Calculated properties

NaMn6(P3O10)(P2O7)2 (P21/m) by r2SCAN+U => heat of formation -2.47 eV per atom
Zr5TiIn3 (P63/mcm) by DFT (r2SCAN) => heat of formation -0.31 eV per atom
ZrTi2Mn (P4/mmm) by DFT (r2SCAN) => heat of formation 0.00 eV per atom
Ho2NiGe6 (Amm2) by DFT (r2SCAN) => heat of formation -0.54 eV per atom
CsTlSc2S4 (P-6m2) by DFT (r2SCAN) => heat of formation -1.78 eV per atom
La3AuGa3 (C2/m) by DFT (r2SCAN) => heat of formation -0.76 eV per atom
BaPb2Br6 (P-31m) by r2SCAN+rVV10 => heat of formation -1.48 eV per atom
LaCeAl2O6 (P4/mmm) by r2SCAN+U => heat of formation -3.69 eV per atom
Li2AgBiCl6 (R3) by DFT (r2SCAN) => heat of formation -1.42 eV per atom
TiTaSn (I4/mmm) by DFT (r2SCAN) => heat of formation -0.23 eV per atom
Y2SnGe2 (Cmmm) by DFT (r2SCAN) => heat of formation -0.72 eV per atom
KPaWO6 (Imma) by DFT (r2SCAN) => heat of formation -2.87 eV per atom
NpOs2 (Fd-3m) by DFT (r2SCAN) => heat of formation -0.18 eV per atom
Ra(H2PO2)2 (Ccce) by r2SCAN+rVV10 => heat of formation -1.62 eV per atom
BaCaTe2 (R3m) by r2SCAN+rVV10 => heat of formation -1.94 eV per atom
NaTlCd2Cl6 (C2/c) by r2SCAN+rVV10 => heat of formation -1.46 eV per atom
AsP (C2/m) by r2SCAN+rVV10 => heat of formation 0.06 eV per atom
Y4Ni3Si (Pmm2) by DFT (r2SCAN) => heat of formation -0.51 eV per atom
Sr2RuTaO6 (Fm-3m) by DFT (r2SCAN) => heat of formation -2.75 eV per atom
Mn14FeGa (Cmmm) by DFT (r2SCAN) => heat of formation -0.01 eV per atom
MgAg2Zn10 (Fmmm) by DFT (r2SCAN) => heat of formation 0.01 eV per atom
Pt(HF2)F4 (C2/m) by r2SCAN+rVV10 => heat of formation -1.42 eV per atom
K2LiRhBr6 (P-3m1) by r2SCAN+rVV10 => heat of formation -1.36 eV per atom
TlCdI3 (Pnma) by r2SCAN+rVV10 => heat of formation -0.72 eV per atom